Simulation summary

When a surface O atom (bonded to H and 2 Hf; accepting an H bond from O, donating an H bond to O; 0.2 Å below the adsorbate-free surface's top heavy atom) beside reacted HCOOH (split into CHO2 (on Hf) and H (on O)) on surface-hydroxylated m-HfO2(001) (7.6 OH_br/nm²) (adsorbed at an areal density of 0.95/nm²) is calculated with r2SCAN on r2SCAN+rVV10 geometries (remark: other products may be lower), the ground-state Bader charge of O is -1.35 e and the Bader charge on O in the core-hole state, including the charge of the hole is -0.83 e.